Computed values

amorphous form of InGaZnO<sub>4</sub>, O atom (neighbours Zn at 1.94 Å (which has 4 O), Zn at 2.04 Å (4 O), In at 2.16 Å (5 O), In at 2.17 Å (6 O); 3.98 Å from the defect) at an O vacancy (charge 0; the missing O was bonded to 1 In, 1 Ga and 1 Zn; nearest metals Zn at 1.6 Å, Ga at 1.9 Å, In at 1.9 Å, Ga at 2.6 Å and Ga at 3.0 Å) | HSE06 on r2SCAN geometries (remark: such values missed their lab check; a learned potential made the glass) | ¹⁷O quadrupole coupling constant (C_Q): -2.88 MHz | η (EFG): 0.13